Computed values

| compound | symmetry | case | theory | work function Φ [eV] |
|---|---|---|---|---|
| Ac2Th5Si12 | P6/mmm | (0001) surface | r2SCAN+rVV10 | 3.26 |
| MoPt | Pmma | (001) surface | GGA-PBE | 5.10 |